Computed values

Formula  Symmetry  Functional  Formation energy [eV atom⁻¹]
alpha-Cs3Sb2Cl9  P-3m1  r²SCAN+rVV10  -1.72